* uncovered (111) face of rhodium, surface Rh atom (bonded to H and 9 Rh; level with the adsorbate-free surface's top heavy atom; one of 2 alike) beside the adsorbed product of the step Me* → CH2* + H* (earlier: Me is adsorbed alone), coverage 1.01 per nm²: r²SCAN+rVV10 (remark: the product may have lower forms) rhodium–hydrogen bond length 1.85 Å, shortest Rh–Rh bond length 2.66 Å, longest Rh–Rh bond length 2.71 Å